{"compound": "Ca2NH", "space_group": "No. 166", "system": "(11-20) face, 14.1 Å film", "method": "HISS", "electron affinity (EA) [eV]": 1.27}
{"compound": "Hf3SSe2Te3", "space_group": "No. 146", "system": "2D form, 1 layer", "method": "BEEF-vdW", "remark": "doubtful", "electron affinity (EA) [eV]": 4.93}
{"compound": "HgIn4P4S", "space_group": "No. 160", "system": "(11-20) face, 4.2 Å film", "method": "DFT-PBEsol", "electron affinity (EA) [eV]": 3.71}
{"compound": "GeTe2", "system": "(001) thin film, about 12 Å thick, with S for the outermost Te", "method": "DFT (LDA)", "electron affinity (EA) [eV]": 5.02}
{"compound": "Ca2GaGeAs", "space_group": "P21/m", "system": "(010) surface, 4.1 Å film", "method": "DFT (LDA)", "electron affinity (EA) [eV]": 2.74}
{"compound": "PbHfO3", "space_group": "No. 11", "system": "(0 1 0) face, 5.1 Å film", "method": "DFT-PBEsol", "electron affinity (EA) [eV]": 2.36}
{"compound": "InP", "system": "(100) film, about 14 Å thick, with Sb for the outermost P", "method": "hybrid DFT (HSE06)", "electron affinity (EA) [eV]": 3.65}
{"compound": "Sn2Ge3SeTe4", "space_group": "No. 160", "system": "(11-20) face, 4.3 Å film", "method": "rev-vdW-DF2", "electron affinity (EA) [eV]": 4.06}
{"compound": "GaBiO4", "space_group": "No. 65", "system": "(1 0 0) face, 9.9 Å film", "method": "hybrid DFT (HSE06)", "electron affinity (EA) [eV]": 7.55}
{"compound": "NaP", "space_group": "No. 19", "system": "(0 0 1) face, 10.0 Å film", "method": "DFT (LDA)", "electron affinity (EA) [eV]": 1.77}
{"compound": "Ba3ZnN2O", "space_group": "P4/mmm", "system": "(110) surface, 11.5 Å film", "method": "DFT-PBEsol", "electron affinity (EA) [eV]": 1.99}
{"compound": "KLiHgF6", "space_group": "P312", "system": "(11-20) surface, 5.4 Å film", "method": "r²SCAN+SOC", "electron affinity (EA) [eV]": 7.29}
{"compound": "K2VBr6", "space_group": "No. 12", "system": "(0 0 1) face, 11.8 Å film", "method": "hybrid DFT (HSE06)", "electron affinity (EA) [eV]": 5.01}
{"compound": "Ca2MgSe3", "space_group": "No. 71", "system": "(1 0 0) face, 4.0 Å film", "method": "DFT (LDA)", "electron affinity (EA) [eV]": 2.90}
{"compound": "In2S3", "space_group": "No. 8", "system": "2D form, 3 layers", "method": "r²SCAN+D3(BJ)", "remark": "doubtful", "electron affinity (EA) [eV]": 5.31}
{"compound": "Ga3Al2Sb5", "space_group": "No. 5", "system": "(1 0 0) face, 14.5 Å film", "method": "DFT-PBEsol", "electron affinity (EA) [eV]": 4.37}
{"compound": "BaSr2CaSb2O", "space_group": "No. 107", "system": "(1 0 0) face, 4.9 Å film", "method": "hybrid DFT (HSE06)", "electron affinity (EA) [eV]": 1.57}
{"compound": "CuInS2", "space_group": "No. 33", "system": "(0 1 0) face, 11.6 Å film", "method": "hybrid DFT (HSE06)", "electron affinity (EA) [eV]": 4.13, "measured": "CuInS2 (chalcopyrite, I-42d): electron affinity = 4.04 eV"}
{"compound": "LuSbI6", "space_group": "C2", "system": "sheet, 2 layers", "method": "HSE06+D3", "electron affinity (EA) [eV]": 3.35}
{"compound": "Sr2CuGaO3S", "space_group": "No. 129", "system": "(1 0 0) face, 9.6 Å film", "method": "r²SCAN+D4", "electron affinity (EA) [eV]": 2.73}
{"compound": "Y2SSeH2", "space_group": "No. 164", "system": "(11-20) face, 5.6 Å film", "method": "DFT-PBEsol", "electron affinity (EA) [eV]": 3.15}
{"compound": "Pb3Sn3S2Se4", "space_group": "P-3m1", "system": "(10-10) surface, 10.9 Å film", "method": "DFT-PBEsol", "electron affinity (EA) [eV]": 4.24}
{"compound": "GdZnAsO", "space_group": "No. 129", "system": "(1 0 0) face, 3.9 Å film", "method": "hybrid DFT (HSE06)", "electron affinity (EA) [eV]": 3.02}
{"compound": "MgAg2GeTe4", "space_group": "I-42m", "system": "(100) surface, 12.7 Å film", "method": "DFT-PBEsol", "electron affinity (EA) [eV]": 5.04}
{"compound": "K2PbSnAs2", "space_group": "No. 156", "system": "(11-20) face, 8.4 Å film", "method": "TM", "electron affinity (EA) [eV]": 2.62}
{"compound": "CaLaAgSe3", "space_group": "P21/m", "system": "(001) surface, 17.9 Å film", "method": "DFT (LDA)", "electron affinity (EA) [eV]": 4.43}
{"compound": "CdCl2-type NiO2", "system": "2D form, 2 layers", "method": "DFT (LDA)", "electron affinity (EA) [eV]": 7.16}
{"compound": "Na3NbSe4", "space_group": "No. 217", "system": "(0 0 1) face, 11.0 Å film", "method": "hybrid DFT (HSE06)", "electron affinity (EA) [eV]": 4.11}
{"compound": "CsRbTlSb", "space_group": "No. 44", "system": "(1 0 0) face, 9.2 Å film", "method": "DFT-PBEsol", "electron affinity (EA) [eV]": 1.78}
{"compound": "AsP3", "space_group": "Pm", "system": "sheet, 3 layers", "method": "rVV10", "remark": "doubtful", "electron affinity (EA) [eV]": 4.30}
{"compound": "MgBe2N2", "space_group": "No. 164", "system": "(10-11) face, 9.1 Å film", "method": "HISS", "electron affinity (EA) [eV]": 0.89}
{"compound": "Cs2CaCdI6", "system": "(10-10) thin film, about 7 Å thick, with Br for the outermost I", "method": "TASK", "electron affinity (EA) [eV]": 1.56}